DFT results

formula  space group  system  theory  remark  result
β-Mo2N (001), clean surface  -  etch step *NH + HBr(g) → Br (on 3 Mo) + *NH-H (HBr splitting its H-Br bond; once the site has reacted with 1 HBr), lateral cell area of 1.44 nm²  r2SCAN+rVV10  r2SCAN+rVV10's magnetism here may be an artefact; the saddle covers only a later part of the step; the surface is metastable, as it has a lower form  ZPVE correction to the energy barrier measured from the first point of the pathway 0.00 eV; ZPVE correction to the saddle-point energy relative to isolated reactants 0.00 eV
In-Zn-O in the amorphous phase (In:Zn at. ratio 5:1)  -  In atom (bonded to 5 O; 3.74 Å from the defect) at interstitial H (charge -1; as a hydroxyl; nearest metals Zn at 2.5 Å, In at 2.7 Å, In at 2.9 Å, In at 2.9 Å and In at 3.1 Å)  r2SCAN  such values missed their lab check, which had only other elements; a learned potential made the glass; it may ionize in a larger cell; metals trap two of the electrons, and in HSE06 such forms are almost never as stable as charge +1; includes a lasting rearrangement of the glass  C_Q(¹¹⁵In) 232 MHz; quadrupolar asymmetry 0.66
the reaction HCHO* → CH2* + O* on Mo(110) precovered with 1.8 CH2CHCHCH2 per nm²  -  1.12 nm² cell  r2SCAN+rVV10//rev-vdW-DF2  the same calculation in rev-vdW-DF2 missed its lab check on clean surfaces' barriers; the layer has a lower arrangement that the search missed; any barrier to entering the layer is left out  transition-state energy referenced to the vapour-phase reactant -2.22 eV
interstitially incorporated Mo in amorphous ZrO2  -  averaged over the lowest-energy site in each cell  DD-PBE0 on r2SCAN geometries  not checked against measurements; a learned potential made the glass; an electronic state is unsure; charge or spin leaves the guest in some cells  (2+/0) transition level above the valence band 4.22 eV
V_As defect in the vicinity of the interface between HfO2 and the In-terminated (001) surface of InAs  -  1.9 Å deep in InAs, measured from interface 1 (upper cation-terminated (001) face of InAs against HfO2), 4 In neighbours  HISS  one site in one model; a metastable level in HSE06; not converged with the cell's size; the same calculation in HSE06 missed its lab check  Fermi level position above the InAs VBM where the stable charge state changes between +2 and +1 0.22 eV
C on O's site with added H near the interface of amorphous HfO2 on amorphous In3GaZn2O8  -  0.5 Å into the amorphous In3GaZn2O8 from interface 1  r2SCAN  one site in one model; the defect moves or rebonds away from this site; the passivant doesn't stay bonded at the defect; not checked against measurements  binding energy of H relative to a free H atom (positive if bound), Fermi level at the VBM of amorphous In3GaZn2O8 3.63 eV; H binding energy with E_F at midgap of a-In3GaZn2O8 (free-atom reference, positive = bound) 3.04 eV; E_bind of H (isolated-atom reference, positive = stable against loss of the atom), E_F at the amorphous In3GaZn2O8 CBM 2.45 eV
cubic ruthenium monosilicide (RuSi)  Pm-3m  vacancy-assisted Sc migration, replacing ruthenium, with a ruthenium-site vacancy as its partner  PBEsol on r2SCAN geometries  the same calculation in r2SCAN missed its lab check; may not be converged with the cell's size; an upper bound  diffusion activation energy at constant vacancy concentration 3.36 eV
interstitially incorporated Rh in amorphous TiSi2O6  -  charge state +1, averaged over cells  r2SCAN+rVV10 on r2SCAN geometries  not checked against measurements; a learned potential made the glass  ΔE‡ for 10 Å migration from the lowest-energy site 1.25 eV
OH-terminated amorphous SiO2 (4.1 OH nm⁻²)  -  band of the Si-O stretch of OH bonded to Si (mixed with the Si-O stretch of O bonded to Hf and Si; the higher in wavenumber of 2 such; one mode per cell) at the reacting site after the step O-H* + O-HfBr3* → (O)2HfBr2* + HBr (earlier: HfBr4 binds at O-H and loses Br as HBr), lateral cell size 1.5 nm²  rev-vdW-DF2  not checked against measurements; one small patch, and a learned potential made the glass; the product may have lower forms  IR intensity per cell from the dynamic dipole normal to the surface 62 km/mol
reaction Ti(CH3)Cl3* + Al* → Ti(CH3)Cl2* + AlCl* on Al-terminated γ-TiAl(110) precovered with 17.5 Al per nm²  -  simulation cell of 1.37 nm² in the surface plane  harmonic transition-state theory on rev-vdW-DF2  this method missed its lab check on clean surfaces' barriers; only an estimate, as no saddle converged; may be too fast, as any rise to the separated fragments isn't counted  log10 of the site-normalized forward rate constant in s⁻¹ at unit coverages, 200 °C 12.9; log10 of the site-normalized forward rate constant in s⁻¹ at unit coverages, 300 °C 12.8; log10 of the site-normalized forward rate constant in s⁻¹ at unit coverages, 400 °C 12.7
initially bare C-type (bixbyite) Y2O3(111) after HBr adsorption to a surface coverage of 9.3 per square nanometer  -  lateral cell area of 1.94 nm²  r2SCAN+rVV10  a rebuilt layer, which a real surface needn't reach  vacuum-referenced VBM of the slab's upper half -7.13 eV; lowest empty level of the top half of the slab, measured from vacuum -2.79 eV
Li on W's site in amorphous W64B20N16  -  mean over sites  PBEsol on r2SCAN geometries  not checked against measurements; a learned potential made the glass  substitution energy relative to bulk Li and bulk W 0.57 eV
elementary step Si2H6* + F* → SiH3SiH2* + HF* on HfSi(210) with Si termination (b < c < a setting)  -  -  optB88-vdW//rev-vdW-DF2  the same calculation in rev-vdW-DF2 missed its lab check; an adsorbate has partly split; only an estimate, as no saddle converged  barrier height from the separately adsorbed reactants 1.72 eV
1L-WS2  -  one impact of a neutral 15 eV Ar atom, incident along the normal, aimed at a point 0.1 Å from the highest W atom, on a line that passes 1.77 Å from S at the top and 1.80 Å from S at the top, slab at 0 K  r2SCAN molecular dynamics  one trajectory, not a mean  max. Ar depth relative to the highest host atom (positive below, negative above) -0.68 Å; closest-approach distance r_min of the projectile to any sulfur atom 2.16 Å; closest-approach distance r_min of the projectile to any tungsten atom 2.29 Å; maximum recoil energy E_r,max of S slab atoms 2.22 eV; maximum recoil energy E_r,max of W slab atoms 1.56 eV
amorphous In-Ga-Zn oxide (In:Ga:Zn = 3:2:1)  -  Ga atom (neighbours O at 1.92, 1.92, 1.93, 1.94 and 2.02 Å; nearest metal Zn at 3.11 Å; 4.55 Å from the defect) at an O vacancy with one H 2.8 Å away (charge 0; as H on metal; the missing O was bonded to 1 In, 1 Ga and 2 Zn; the metals nearest to the vacant site are Ga at 2.0 Å, In at 2.0 Å, Zn at 2.2 Å, Zn at 2.5 Å and In at 3.6 Å)  HSE06 on r2SCAN geometries  a learned potential made the glass; it may ionize in a larger cell; this form is never the stable one in HSE06  spin-up minus spin-down s-electron count in the atomic PAW sphere 0.005 electrons; p-orbital spin population in the atom's PAW sphere 0.005 electrons; net spin of d character in the atom's projector augmented-wave sphere 0.002 electrons
amorphous In-Zn oxide (In:Zn = 2:1)  -  In atom (bonded to 6 O; 2.71 Å from the defect) at interstitial H (charge +1; as a hydroxyl; nearest metals In at 2.6 Å, In at 2.7 Å, In at 2.7 Å, Zn at 2.8 Å and In at 2.9 Å)  HSE06 on r2SCAN geometries  such values missed their lab check, which had only other elements; a learned potential made the glass; includes a lasting rearrangement of the glass  C_Q(¹¹⁵In) 105 MHz